Cd3 Se5 Zn2 (I-4m2, No. 119); PET-OMAD-S (machine-learned potential); volume: 25.7 Å³/atom
Ti2Co3Al (P4/mmm), -1.5% biaxial strain in the (001) plane; PBEsol; volume: 12.1 Å³/atom
As2 Cd1 Cu1 La1 (P3m1, No. 156); LDA; volume: 21.6 Å³/atom
F6 Sr1 Ti1 (R-3m, No. 166); vdW-DF2; volume: 13.7 Å³/atom